Computed values

With rev-vdW-DF2, we obtain for Ag in place of one Si atom 4.5 Å below the Si-terminated hexagonal MoSi2(10-11) surface a height of Ag above the clean surface's top atoms of -4.53 Å, a displacement of Ag from the lattice site of 0.03 Å, a distance from Ag to the nearest Si of 2.55 Å, a distance from Ag to the nearest Mo of 2.68 Å, a Bader charge of Ag of -0.46 e and a largest displacement of a host atom of 0.17 Å.